Calculated properties

According to DFT-r2SCAN, the (42-61) twin boundary in WC-type MoP (remark: not checked against measurements) has a grain boundary energy of 1.818 J/m² and an excess volume per area of 0.30 Å.
According to RPBE, [1-210] symmetric tilt grain boundary with (10-19) boundary plane in hcp Ru (remark: the same calculation in r2SCAN missed its lab check) has a grain boundary energy of 1.644 J/m².
At the RPBE level, the [001] symmetric tilt grain boundary Σ17(530) of body-centred cubic Mo (remark: the same calculation in r2SCAN missed its lab check) shows a grain boundary energy of 1.840 J/m².
According to DFT-HSE06, the Σ3 (771)/(113)[1-10] asymmetric tilt grain boundary in diamond-cubic Ge (remark: not checked against measurements; a lower structure may exist) has a grain boundary energy of 0.352 J/m².
At the RPBE level, a Σ = 11 (77-1)/(-5-57) asymmetrical tilt boundary about the [1-10] axis in f.c.c. aluminum (remark: the same calculation in r2SCAN missed its lab check) shows a grain boundary energy of 0.409 J/m².
According to DFT-r2SCAN, the Σ13 (510)[001] symmetric tilt grain boundary in C11b MoSi2 (remark: not checked against measurements) has a grain boundary energy of 1.698 J/m² and an excess volume per area of 0.20 Å.
According to RPBE, the Σ13(431)[-111] STGB in bcc Nb (remark: the same calculation in r2SCAN missed its lab check; may depend on the cell's size) has a grain boundary energy of 1.014 J/m².
According to DFT-PBEsol, the Σ15 (5-12)[11-2] symmetric tilt grain boundary in diamond-cubic Si (remark: not checked against measurements; may depend on the cell's size) has a grain boundary energy of 0.698 J/m².
At the RPBE level, the Σ17 (410)[001] symmetric tilt grain boundary in fcc Au (remark: the same calculation in r2SCAN missed its lab check) shows a grain boundary energy of 0.352 J/m².
According to DFT-PBEsol, the β-Ga₂O₃ (112) twin boundary (remark: not checked against measurements) has a grain boundary energy of 1.293 J/m².
According to DFT-r2SCAN, the asymmetric 44.4° grain boundary (1 -11 5)/(-1 -1 1) (Σ21) in fcc Cu (remark: not checked against measurements) has a grain boundary energy of 0.92 J/m².
At the DFT-PBEsol level, the (111) twin boundary in C54 TiSi2 (with a the shortest axis and c the longest) (remark: not checked against measurements) shows a grain boundary energy of 0.912 J/m².